Calculated properties

O vacancy in the vicinity of the a-SiO$_2$/a-ZrO$_2$ interface, 4.1 Å into the amorphous SiO2 from interface 2, at a site bonded to 2 Si; r²SCAN (remark: one site in one model; shallow levels aren't counted); stable charge with the Fermi level at the VBM of amorphous ZrO2: 2 e; stable charge with the Fermi level at the CBM of amorphous ZrO2: 0.00 e